Calculated properties

Within DFT-HSE06, Pb3Sn2CdTe6 (C2/m) is found to have a shortest Cd–neighbor distance in the first coordination shell of 3.064 Å and a first-shell Cd bond distance (max.) of 3.109 Å. CdHgZn2Te4 (Cm) was studied in DFT-r2SCAN, where its shortest Cd–neighbor distance in the first coordination shell equals 2.797 Å and its first-shell Cd bond distance (max.) equals 2.825 Å. Within DFT-HSE06, Pb4CdTe5 (No. 12) is found to have a shortest Cd–neighbor distance in the first coordination shell of 3.076 Å and a first-shell Cd bond distance (max.) of 3.130 Å. Cd2Hg4S3Se3 (No. 8) was studied in DFT-r2SCAN, where its shortest Cd–neighbor distance in the first coordination shell equals 2.555 Å and its first-shell Cd bond distance (max.) equals 2.654 Å. CdN3 (P21/c) was studied in HSE06+D3, where its shortest Cd–neighbor distance in the first coordination shell equals 2.342 Å and its first-shell Cd bond distance (max.) equals 3.167 Å.